Calculated properties

| Formula | Symmetry | Theory | Result |
|---|---|---|---|
| triclinic Cr3WP6O24 | No. 1 | r2SCAN+U | mean Bader basin volume (Cr) 6.7 Å³; mean Bader basin volume (W) 8.4 Å³; mean Bader basin volume (P) 2.8 Å³; mean Bader basin volume (O) 15.4 Å³ |
| orthorhombic Au4Ag4Ca3 | No. 71 | r2SCAN meta-GGA | mean Bader basin volume (Ca) 14.6 Å³; mean Bader basin volume (Ag) 21.5 Å³; mean Bader basin volume (Au) 28.8 Å³ |
| orthorhombic AlNiNb | No. 74 | r2SCAN meta-GGA | mean Bader basin volume (Nb) 15.9 Å³; mean Bader basin volume (Ni) 17.0 Å³; mean Bader basin volume (Al) 9.1 Å³ |
| rhombohedral ScYSbSe | No. 160 | r2SCAN+rVV10 | mean Bader basin volume (Y) 18.0 Å³; mean Bader basin volume (Sc) 11.8 Å³; mean Bader basin volume (Sb) 37.8 Å³; mean Bader basin volume (Se) 31.5 Å³ |